Computed values

* Mn2Co8Ir10B (R-3m), (0001) surface: PET-MAD, on structures that it relaxed and DFT didn't (remark: on (0001), O next to B, H to B and Ir) energy barrier for H2O(ads) dissociation from a machine learning force field (MLFF), with structures optimised by the same model 0.56 eV, MLIP transition-state energy for H2O dissociation on MLIP-relaxed structures -0.45 eV
* Hf2Nb3Sn2C4 (P-3m1), (0001) surface: r2SCAN work function 5.11 eV
* NaZnSnPS (R3m): r²SCAN+rVV10 G-modulus 25 GPa, Young's modulus 64 GPa
* OsSi2P4 (P1): an optimally tuned hybrid (PBE-based) optimally tuned short-range exact-exchange fraction 9.1 %, spread Ω of the Wannier function used in the optimal tuning 2.43 Å²
* AgIn5Hf2(BO3)8 (R-3), (0001) surface: r2SCAN IP 5.83 eV
* corundum-type V2O3 (R-3c), (11-20) surface: r²SCAN+rVV10 γ_surf 1.76 J/m2
* HfNb3In10 (Amm2): r2SCAN net spin moment 0.00 μB per atom
* ordered Ge0.5Si0.5 (P3_112): evGW0 calculated E_g 2.02 eV; vs experiment: Ge0.5Si0.5 (alloy, amorphous): optical gap = 1.45 eV (film, hydrogenated a-Si,Ge:H, about 50 at.% Ge, glow discharge, Tauc plot)
* AgBiOS (P4/nmm): r2SCAN compression modulus 86 GPa
* ZrCuGe (Pnma): PBEsol D_calc 7.99 g/cc, energy above the lowest-energy combination of other phases -40 meV per atom, density of states at the Fermi level 0.43 per eV per atom
* Cu23ZnAs7PoS32 (Cm): r²SCANh calculated E_g 0.83 eV
* Li6LaSb3 (R-3m): r2SCAN net spin moment 0.00 μB per atom